Computed values

Task: estimate the r²SCAN result for monoclinic Sc2MnAu3 [C2/m].
Answer: density ρ 10.97 g/cc, atomization energy per atom 4.30 eV per atom and electronic DOS g(EF) 0.517 per eV per atom